Simulation summary

entrance-channel complex of the gas-phase MoI4 + Si2H6 → Mo(SiH3)2I4 oxidative addition, triplet electronic state | ωB97M-V//ωB97X-D3(BJ) (remark: not checked against measurements) | enthalpy at 298 K with respect to the infinitely separated reactants -10.6 kJ mol⁻¹
reactant complex of the gas-phase ligand exchange Hf(N(CH3)2)4 + SiH2I2 → Hf(N(CH3)2)3I + SiH2IN(CH3)2, 2S+1 = 1 | r²SCAN-D4//ωB97X-D3(BJ) (remark: not checked against measurements) | enthalpy at 298 K with respect to the infinitely separated reactants -38.5 kJ mol⁻¹
the product complex of the gas-phase ligand exchange Sn(N(CH3)2)4 + Zn(C2H5)2 → Sn(N(CH3)2)3(C2H5) + Zn(N(CH3)2)(C2H5), singlet | PBE0-D3(BJ)//ωB97X-D3(BJ) (remark: not checked against measurements) | enthalpy at 298 K with respect to the infinitely separated reactants -105.2 kJ mol⁻¹
post-reaction complex of the ligand exchange In(CH3)3 + SnCl4 → In(CH3)2Cl + Sn(CH3)Cl3 in the gas phase, 2S+1 = 1 | ωB97M-V//ωB97X-D3(BJ) (remark: not checked against measurements) | enthalpy at 298 K with respect to the infinitely separated reactants -145.4 kJ mol⁻¹
intermediate in the gas-phase ligand-exchange reaction IrHF5 + BH3 → IrH2F4 + BH2F, quartet, whose only reacting bonds are the old B-H and the new B-F | r²SCAN-D4//ωB97X-D3(BJ) (remark: not checked against measurements; strong spin-orbit coupling is left out) | enthalpy at 298 K with respect to the infinitely separated reactants -141.6 kJ mol⁻¹
product complex of the gas-phase protolysis Ru(CH2CHCH2)2(cod) + CH3OH → Ru(CH2CHCH2)(CH3O)(cod) + CH3CHCH2, singlet; cod: 1,5-cyclooctadiene | ωB97M-V//ωB97X-D3(BJ) (remark: not checked against measurements) | enthalpy at 298 K with respect to the infinitely separated reactants 29.8 kJ mol⁻¹
product complex of the gas-phase protolysis Co(EtCp)2 + HCl → Co(EtCp)Cl + EtCpH, doublet; EtCpH: 1-ethylcyclopentadiene | PBE0-D3(BJ)//ωB97X-D3(BJ) (remark: not checked against measurements) | enthalpy at 298 K with respect to the infinitely separated reactants -32.9 kJ mol⁻¹
intermediate of the gas-phase silylation Rh(EtCp)(cod) + SiH4 → Rh(SiH3)(cod) + EtCpH, singlet, whose only reacting bonds are the old Rh-C and the new Rh-Si; EtCpH: 1-ethylcyclopentadiene, cod: 1,5-cyclooctadiene | PBE0-D3(BJ)//ωB97X-D3(BJ) (remark: not checked against measurements) | enthalpy at 298 K with respect to the infinitely separated reactants 12.1 kJ mol⁻¹
encounter complex in the gas-phase protolytic reaction of Ti(CH3)Cl3 with N2H4 yielding Ti(NH2NH)Cl3 and CH4, 2S+1 = 1 | r²SCAN-D4//ωB97X-D3(BJ) (remark: not checked against measurements) | enthalpy at 298 K with respect to the infinitely separated reactants -72.3 kJ mol⁻¹
reactant complex of the gas-phase protolysis Sc(MeCp)3 + N2H4 → Sc(NH2NH)(MeCp)2 + MeCpH, singlet; MeCpH: 1-methylcyclopentadiene | PBE0-D3(BJ)//ωB97X-D3(BJ) (remark: not checked against measurements) | enthalpy at 298 K with respect to the infinitely separated reactants -64.2 kJ mol⁻¹
the reactant complex of the gas-phase ligand exchange Ir(CH2CHCH2)(CO)3 + Zn(C2H5)2 → Ir(C2H5)(CO)3 + Zn(CH2CHCH2)(C2H5), singlet | PBE0-D3(BJ)//ωB97X-D3(BJ) (remark: not checked against measurements) | enthalpy at 298 K with respect to the infinitely separated reactants -13.8 kJ mol⁻¹
pre-reactive complex in the gas-phase reaction of SnCl4 with HN(CH3)2 forming Sn(N(CH3)2)Cl3 and HCl, 2S+1 = 1 | PBE0-D3(BJ)//ωB97X-D3(BJ) (remark: not checked against measurements) | enthalpy at 298 K with respect to the infinitely separated reactants -80.0 kJ mol⁻¹
the product complex of the gas-phase protolysis Ru(Me-amd)2(CO)2 + HCl → Ru(Me-amd)Cl(CO)2 + HMe-amd, singlet; HMe-amd: N,N'-dimethylacetamidine, Me-amd: N,N'-dimethylacetamidinate | r²SCAN-D4//ωB97X-D3(BJ) (remark: not checked against measurements) | enthalpy at 298 K with respect to the infinitely separated reactants -119.3 kJ mol⁻¹
the reactant complex of the gas-phase insertion TaH3Cp2 + SiHCl → TaH2(SiH2Cl)Cp2, singlet | PBE0-D3(BJ)//ωB97X-D3(BJ) (remark: not checked against measurements) | enthalpy at 298 K with respect to the infinitely separated reactants -111.5 kJ mol⁻¹
the product complex of the gas-phase ligand exchange BBr3 + Al(C2H5)3 → BBr2CH2CH3 + Al(C2H5)2Br, singlet | PBE0-D3(BJ)//ωB97X-D3(BJ) (remark: not checked against measurements) | enthalpy at 298 K with respect to the infinitely separated reactants -196.9 kJ mol⁻¹
reactant complex (RC) for the ligand-exchange reaction RuHCl3 + BH3 → RuH2Cl2 + BH2Cl in the gas phase, 2S+1 = 1 | ωB97M-V//ωB97X-D3(BJ) (remark: not checked against measurements; a ground state's spin is unsure) | enthalpy at 298 K with respect to the infinitely separated reactants -55.3 kJ mol⁻¹